DFT (r2SCAN) predicts that Ta2YLaO8 (C2) has a calculated smallest direct gap of 4.770 eV.
PET-OMat-S (machine-learned potential) predicts that AlGaN2 (P4/mmm) (under an applied pressure of 12 GPa) (remark: without LO-TO splitting) has a highest zone-center phonon of 668 cm-1.
DFT-PBEsol predicts that ZnHgCd2Te4 (P3m1) has an elastic constant C33 of 78.63 GPa, an elastic constant C44 of 12.65 GPa, a Poisson's ratio (Hill average) of 0.342, a longitudinal speed of sound in a polycrystal of 3.143 km/s, a transverse speed of sound in a polycrystal of 1.541 km/s and an elastic Debye temperature of 161.2 K.
DFT (r2SCAN) predicts that SnLa2BaO6 (R3) (under uniaxial strain of +3% in the [0001] direction, other dimensions fixed) (remark: without LO-TO splitting) has a highest zone-center phonon of 554 cm-1.
WC predicts that PdMg5 (P4/mmm) has a density of states within about 0.2 eV of the Fermi level of 0.343 states/eV per atom.
DFT (LDA) predicts that Al4PAs3 (Pm) has a volume of 21.8 Å³/atom.
hybrid DFT (HSE06) gives Zn3Au2Pt (P4/mmm) a density of states within about 0.2 eV of the Fermi level of 0.227 states/eV per atom.
PET-OMat-S (machine-learned potential) gives Sn2MoHfS8 (C2/m) (remark: without LO-TO splitting) a highest zone-center phonon of 325 cm-1.